α-quartz germanium dioxide, substitutional yttrium impurity at the germanium site paired with a hydrogen interstitial, energetically preferred configuration in each charge state by DFT-HSE06 (remark: not checked against measurements) => lowest principal elastic dipole moment at charge 0 (positive sign: defect expands the lattice) 0.7 eV, intermediate eigenvalue of the elastic dipole tensor in charge state 0 (positive for lattice expansion) 5.0 eV, highest principal component of the elastic dipole tensor, P_max (charge state 0, positive for expansion of the host) 11.5 eV
m-zirconia, substitutional gallium impurity at the zirconium site paired with a substitutional niobium impurity at the zirconium site, energetically preferred configuration in each charge state by DFT-r2SCAN (remark: the supercell may bias an open shell's anisotropy; not checked against measurements) => P_min (q = -1, E_F at VBM), lowest principal value of the elastic dipole tensor P_ij (P > 0 for expansion) -14.5 eV, intermediate principal value of the force dipole tensor (elastic dipole, positive for dilation of the crystal) in the -1 charge state, E_F at the valence band top -2.7 eV, largest elastic dipole eigenvalue at charge -1, Fermi energy at the valence-band maximum (positive if the lattice expands) -1.2 eV
hexagonal La2O3 (P-3m1), Zr on La's site next to interstitial O, in its lowest form at each charge by DFT-HSE06 (remark: not checked against measurements) => P_min (q = -1, E_F at VBM), lowest principal value of the elastic dipole tensor P_ij (P > 0 for expansion) 1.9 eV, intermediate principal value of the force dipole tensor (elastic dipole, positive for dilation of the crystal) in the -1 charge state, E_F at the valence band top 1.9 eV, largest elastic dipole eigenvalue at charge -1, Fermi energy at the valence-band maximum (positive if the lattice expands) 8.2 eV
beta-gallium oxide, substitutional carbon impurity at the oxygen site paired with a substitutional calcium impurity at the gallium site, energetically preferred configuration in each charge state by DFT-HSE06 (remark: the pair may not be bound; the supercell may bias an open shell's anisotropy; not checked against measurements) => P_min (q = -2, E_F at VBM), lowest principal value of the elastic dipole tensor P_ij (P > 0 for expansion) 22.8 eV, intermediate principal value of the force dipole tensor (elastic dipole, positive for dilation of the crystal) in the -2 charge state, E_F at the valence band top 25.7 eV, largest elastic dipole eigenvalue at charge -2, Fermi energy at the valence-band maximum (positive if the lattice expands) 27.0 eV
ferroelectric orthorhombic hafnium oxide, substitutional silicon impurity at the hafnium site paired with a substitutional titanium impurity at the hafnium site, energetically preferred configuration in each charge state by DD-r²SCAN (remark: not checked against measurements) => lowest principal elastic dipole moment at charge 0 (positive sign: defect expands the lattice) -19.8 eV, intermediate eigenvalue of the elastic dipole tensor in charge state 0 (positive for lattice expansion) -13.0 eV, highest principal component of the elastic dipole tensor, P_max (charge state 0, positive for expansion of the host) 7.8 eV
4H-silicon carbide (No. 186), substitutional arsenic impurity at the silicon site paired with a substitutional boron impurity at the carbon site, energetically preferred configuration in each charge state by DFT-HSE06 (remark: not checked against measurements) => P_min (q = +1, E_F at VBM), lowest principal value of the elastic dipole tensor P_ij (P > 0 for expansion) 5.0 eV, intermediate principal value of the force dipole tensor (elastic dipole, positive for dilation of the crystal) in the +1 charge state, E_F at the valence band top 9.4 eV, largest elastic dipole eigenvalue at charge +1, Fermi energy at the valence-band maximum (positive if the lattice expands) 13.6 eV
Ge (germanium), substitutional phosphorus paired with substitutional antimony, energetically preferred configuration in each charge state by DFT-HSE06 => lowest principal elastic dipole moment at charge 0 (positive sign: defect expands the lattice) 0.7 eV, intermediate eigenvalue of the elastic dipole tensor in charge state 0 (positive for lattice expansion) 0.7 eV, highest principal component of the elastic dipole tensor, P_max (charge state 0, positive for expansion of the host) 9.4 eV
rhombohedral lanthanum aluminate, substitutional nitrogen impurity at the oxygen site paired with a substitutional silicon impurity at the aluminum site, energetically preferred configuration in each charge state by DFT-r2SCAN (remark: rough, as the host's stress is far from linear; the supercell may bias an open shell's anisotropy; not checked against measurements) => P_min (q = +1, E_F at VBM), lowest principal value of the elastic dipole tensor P_ij (P > 0 for expansion) -6.1 eV, intermediate principal value of the force dipole tensor (elastic dipole, positive for dilation of the crystal) in the +1 charge state, E_F at the valence band top -2.3 eV, largest elastic dipole eigenvalue at charge +1, Fermi energy at the valence-band maximum (positive if the lattice expands) -0.3 eV
α-quartz silica, substitutional aluminum impurity at the silicon site paired with a substitutional zirconium impurity at the silicon site, energetically preferred configuration in each charge state by DFT-r2SCAN (remark: the supercell may bias an open shell's anisotropy; not checked against measurements) => lowest principal elastic dipole moment at charge 0 (positive sign: defect expands the lattice) 1.3 eV, intermediate eigenvalue of the elastic dipole tensor in charge state 0 (positive for lattice expansion) 4.6 eV, highest principal component of the elastic dipole tensor, P_max (charge state 0, positive for expansion of the host) 11.0 eV
wurtzite AlN (P63mc), Mg on Al's site next to Ti on Al's site, in its lowest form at each charge by HSEsol (remark: not checked against measurements) => P_min (q = +1, E_F at VBM), lowest principal value of the elastic dipole tensor P_ij (P > 0 for expansion) 9.5 eV, intermediate principal value of the force dipole tensor (elastic dipole, positive for dilation of the crystal) in the +1 charge state, E_F at the valence band top 10.5 eV, largest elastic dipole eigenvalue at charge +1, Fermi energy at the valence-band maximum (positive if the lattice expands) 10.7 eV
zinc-blende GaAs (F-43m), Si on Ga's site next to a vacancy of Ga, in its lowest form at each charge by DD-r²SCAN => P_min (q = -1, E_F at VBM), lowest principal value of the elastic dipole tensor P_ij (P > 0 for expansion) -12.2 eV, intermediate principal value of the force dipole tensor (elastic dipole, positive for dilation of the crystal) in the -1 charge state, E_F at the valence band top -6.4 eV, largest elastic dipole eigenvalue at charge -1, Fermi energy at the valence-band maximum (positive if the lattice expands) -5.1 eV
HfZrO4 (HZO) (No. 7), substitutional lanthanum impurity at the hafnium site paired with a substitutional tantalum impurity at the hafnium site, ordered alloy, ground-state structure in each charge state by DD-r²SCAN (remark: not checked against measurements) => lowest principal elastic dipole moment at charge 0 (positive sign: defect expands the lattice) 11.3 eV, intermediate eigenvalue of the elastic dipole tensor in charge state 0 (positive for lattice expansion) 15.0 eV, highest principal component of the elastic dipole tensor, P_max (charge state 0, positive for expansion of the host) 19.5 eV
GaP (gallium phosphide), substitutional silicon impurity at the phosphorus site, energetically preferred configuration in each charge state by DFT-HSE06 (remark: not checked against measurements) => lowest principal elastic dipole moment at charge 0 (positive sign: defect expands the lattice) -1.3 eV, intermediate eigenvalue of the elastic dipole tensor in charge state 0 (positive for lattice expansion) 4.4 eV, highest principal component of the elastic dipole tensor, P_max (charge state 0, positive for expansion of the host) 4.4 eV
GaN (gallium nitride), substitutional manganese impurity at the gallium site paired with a substitutional oxygen impurity at the nitrogen site, energetically preferred configuration in each charge state by DFT-r2SCAN (remark: not checked against measurements) => P_min (q = +1, E_F at VBM), lowest principal value of the elastic dipole tensor P_ij (P > 0 for expansion) -4.3 eV, intermediate principal value of the force dipole tensor (elastic dipole, positive for dilation of the crystal) in the +1 charge state, E_F at the valence band top 5.3 eV, largest elastic dipole eigenvalue at charge +1, Fermi energy at the valence-band maximum (positive if the lattice expands) 6.6 eV
α-alumina (No. 167), substitutional calcium impurity at the aluminum site paired with a vacancy on the oxygen sublattice, energetically preferred configuration in each charge state by DD-r²SCAN (remark: the supercell may bias an open shell's anisotropy; not checked against measurements) => lowest principal elastic dipole moment at charge 0 (positive sign: defect expands the lattice) 9.6 eV, intermediate eigenvalue of the elastic dipole tensor in charge state 0 (positive for lattice expansion) 15.8 eV, highest principal component of the elastic dipole tensor, P_max (charge state 0, positive for expansion of the host) 19.9 eV
Si (silicon), substitutional sulfur paired with substitutional sulfur, energetically preferred configuration in each charge state by DFT-HSE06 => P_min (q = +1, E_F at VBM), lowest principal value of the elastic dipole tensor P_ij (P > 0 for expansion) -4.8 eV, intermediate principal value of the force dipole tensor (elastic dipole, positive for dilation of the crystal) in the +1 charge state, E_F at the valence band top -4.8 eV, largest elastic dipole eigenvalue at charge +1, Fermi energy at the valence-band maximum (positive if the lattice expands) 8.7 eV
zinc-blende InP (F-43m), C on P's site next to P on In's site, in its lowest form at each charge by DFT-HSE06 => lowest principal elastic dipole moment at charge 0 (positive sign: defect expands the lattice) -19.4 eV, intermediate eigenvalue of the elastic dipole tensor in charge state 0 (positive for lattice expansion) -17.3 eV, highest principal component of the elastic dipole tensor, P_max (charge state 0, positive for expansion of the host) -11.0 eV
CuAu-I ordered InGaAs2 (P-4m2), S on As's site next to a vacancy of Ga, an ordered alloy, in its lowest form at each charge by DFT-HSE06 (remark: not checked against measurements) => P_min (q = -1, E_F at VBM), lowest principal value of the elastic dipole tensor P_ij (P > 0 for expansion) -8.9 eV, intermediate principal value of the force dipole tensor (elastic dipole, positive for dilation of the crystal) in the -1 charge state, E_F at the valence band top -5.7 eV, largest elastic dipole eigenvalue at charge -1, Fermi energy at the valence-band maximum (positive if the lattice expands) -1.3 eV
sinoite (disilicon dinitride oxide), substitutional fluorine impurity at the oxygen site paired with a nitrogen-on-oxygen antisite defect, energetically preferred configuration in each charge state by DFT-r2SCAN (remark: the supercell may bias an open shell's anisotropy; not checked against measurements) => P_min (q = +1, E_F at VBM), lowest principal value of the elastic dipole tensor P_ij (P > 0 for expansion) -0.9 eV, intermediate principal value of the force dipole tensor (elastic dipole, positive for dilation of the crystal) in the +1 charge state, E_F at the valence band top 0.8 eV, largest elastic dipole eigenvalue at charge +1, Fermi energy at the valence-band maximum (positive if the lattice expands) 3.9 eV
cubic BAs (F-43m), interstitial Si, in the lowest form on its migration path by DFT-PBEsol (remark: a rival form or path lies close; not checked against measurements) => lowest principal elastic dipole moment at charge 0 (positive sign: defect expands the lattice) 14.6 eV, intermediate eigenvalue of the elastic dipole tensor in charge state 0 (positive for lattice expansion) 19.5 eV, highest principal component of the elastic dipole tensor, P_max (charge state 0, positive for expansion of the host) 36.0 eV
MgO (magnesium oxide), substitutional gallium impurity at the magnesium site paired with a vacancy on the oxygen sublattice, energetically preferred configuration in each charge state by DFT-HSE06 (remark: the supercell may bias an open shell's anisotropy; not checked against measurements) => lowest principal elastic dipole moment at charge 0 (positive sign: defect expands the lattice) 5.1 eV, intermediate eigenvalue of the elastic dipole tensor in charge state 0 (positive for lattice expansion) 8.6 eV, highest principal component of the elastic dipole tensor, P_max (charge state 0, positive for expansion of the host) 8.6 eV
cubic Y2O3 (Ia-3), Bi on Y's site, in its lowest form at each charge by DD-r²SCAN (remark: not checked against measurements) => P_min (q = +2, E_F at VBM), lowest principal value of the elastic dipole tensor P_ij (P > 0 for expansion) -4.2 eV, intermediate principal value of the force dipole tensor (elastic dipole, positive for dilation of the crystal) in the +2 charge state, E_F at the valence band top -4.2 eV, largest elastic dipole eigenvalue at charge +2, Fermi energy at the valence-band maximum (positive if the lattice expands) -1.8 eV
c-boron nitride, substitutional magnesium impurity at the boron site paired with a vacancy on the boron sublattice, lowest-energy state along the hop path by DFT-HSE06 (remark: the pair may not be bound; not checked against measurements) => P_min (q = -4, E_F at VBM), lowest principal value of the elastic dipole tensor P_ij (P > 0 for expansion) 36.0 eV, intermediate principal value of the force dipole tensor (elastic dipole, positive for dilation of the crystal) in the -4 charge state, E_F at the valence band top 37.2 eV, largest elastic dipole eigenvalue at charge -4, Fermi energy at the valence-band maximum (positive if the lattice expands) 37.8 eV
C (carbon) (No. 227), substitutional tellurium paired with a single vacancy, lowest-energy state along the hop path by DFT-PBEsol (remark: depends on the cell's size; the same calculation in r2SCAN missed its lab check) => lowest principal elastic dipole moment at charge 0 (positive sign: defect expands the lattice) -4.5 eV, intermediate eigenvalue of the elastic dipole tensor in charge state 0 (positive for lattice expansion) 45.9 eV, highest principal component of the elastic dipole tensor, P_max (charge state 0, positive for expansion of the host) 45.9 eV